DFT results

Calculations on the Rh_Zr defect in cubic ZrN (zirconium(III) nitride) in Fm3̄m, #225 (element-rich limits at μi = μi(pure element) or where a vacancy formation energy reaches zero, other compounds neglected) with optB86b-vdW on r2SCAN geometries (remark: not checked against measurements) yield a solution energy of Rh under Zr-rich conditions, relative to bulk Rh of 4.24 eV and a solution energy of Rh under N-rich conditions, relative to bulk Rh of 1.43 eV. With optB86b-vdW on r2SCAN geometries, we obtain for the Naᵢ defect in hexagonal V₂AlC (vanadium aluminium carbide) in P6₃/mmc, #194 (remark: not checked against measurements) a dissolution energy of Na, referenced to bulk Na of 6.09 eV. Calculations on the Iᵢ defect in cubic AlIr in Pm3̄m, #221 (energetically preferred site, I surrounded by 2 Al and 4 Ir, off-site Al host atoms, with respect to the isolated I2 molecule) with r2SCAN+rVV10 on rescaled r2SCAN geometries (remark: not checked against measurements; the real crystal is probably full of vacancies, unlike this ideal one; the small cell strains the interstitial, raising its energy) yield a heat of solution without zero-point correction of 14.26 eV and a dissolution energy with r2SCAN zero-point correction of 14.29 eV. Calculations on S trapped at a vacancy of Ti in Ti2N in P42/mnm (S next to 5 Ti and 4 N, including the vacancy's formation, S taken from H2S with release of H2, removed Ti referred to the pure element) with PBEsol on rescaled r2SCAN geometries (remark: not checked against measurements) yield a heat of solution without zero-point correction of 2.58 eV and a dissolution energy with r2SCAN zero-point correction of 2.51 eV.